Simulation summary

[HSE06] Ag4Au4Se3S (Cm) (remark: doubtful: the cell and its end members may not have kept one structure): energy of mixing from AgAuS and AgAuSe in the P21/m structure = 2.165 meV/atom